Calculated properties

* α-quartz SiO2(10-10) with a vicinal silanol density of 7.6 nm⁻², band of the O-H stretch of hydrogen-bonded OH bonded to Si (3 modes per cell) at the reacting site before the step O-H* + HfCl4 → O-HfCl3* + HCl, cell covering 1.3 square nanometres: DFT (PBEsol) mean length of the bonds involved in the stretch 1.002 Å